DFT-r2SCAN gives orthorhombic niobium tin antimonide Nb12SnSb3 (Pmmm) (remark: metallic, and in good metals electrons carry most of the heat) a bulk over shear modulus of 2.35, a longitudinal sound speed of 5.58 km/s, a transverse sound speed of 2.91 km/s, a mean sound speed of 3.26 km/s, a Debye temperature of 367 K and a minimum lattice thermal conductivity of 0.91 W/(m K). DFT-r2SCAN predicts that Ca2NiAu3Al4 (P-4m2) (remark: metallic, and in good metals electrons carry most of the heat) has a bulk over shear modulus of 3.59, a longitudinal sound speed of 4.13 km/s, a transverse sound speed of 1.86 km/s, a mean sound speed of 2.10 km/s, a Debye temperature of 233 K and a minimum lattice thermal conductivity of 0.61 W/(m K). DFT-r2SCAN predicts that Ta10Ge7 (P-31m) (remark: metallic, and in good metals electrons carry most of the heat) has a bulk over shear modulus of 2.07, a longitudinal sound speed of 4.95 km/s, a transverse sound speed of 2.68 km/s, a mean sound speed of 2.99 km/s, a Debye temperature of 350 K and a minimum lattice thermal conductivity of 0.89 W/(m K). r2SCAN+U gives monoclinic magnesium manganese vanadium oxide MgMnV4O12 (C2) a bulk over shear modulus of 2.39, a longitudinal sound speed of 4.69 km/s, a transverse sound speed of 2.43 km/s, a mean sound speed of 2.72 km/s, a Debye temperature of 340 K and a minimum lattice thermal conductivity of 0.94 W/(m K). DFT-r2SCAN predicts that orthorhombic yttrium platinum selenide Y2PtSe (Cmcm) (remark: metallic, and in good metals electrons carry most of the heat) has a bulk over shear modulus of 2.58, a longitudinal sound speed of 4.12 km/s, a transverse sound speed of 2.08 km/s, a mean sound speed of 2.34 km/s, a Debye temperature of 243 K and a minimum lattice thermal conductivity of 0.56 W/(m K). DFT-r2SCAN predicts that tetragonal barium copper gallium phosphide BaCu5GaP2 (P4/mmm) (remark: metallic, and in good metals electrons carry most of the heat) has a bulk over shear modulus of 2.20, a longitudinal sound speed of 4.53 km/s, a transverse sound speed of 2.41 km/s, a mean sound speed of 2.70 km/s, a Debye temperature of 317 K and a minimum lattice thermal conductivity of 0.81 W/(m K). DFT-r2SCAN gives tetragonal intermetallic Sr2MgZn3Ga4 (P-4m2) (remark: metallic, and in good metals electrons carry most of the heat) a bulk over shear modulus of 1.57, a longitudinal sound speed of 4.35 km/s, a transverse sound speed of 2.55 km/s, a mean sound speed of 2.83 km/s, a Debye temperature of 305 K and a minimum lattice thermal conductivity of 0.69 W/(m K). r2SCAN+rVV10 gives C11H17NO9Zn (P1) a bulk over shear modulus of 3.08, a longitudinal sound speed of 4.14 km/s, a transverse sound speed of 1.97 km/s, a mean sound speed of 2.22 km/s, a Debye temperature of 316 K and a minimum lattice thermal conductivity of 1.0 W/(m K).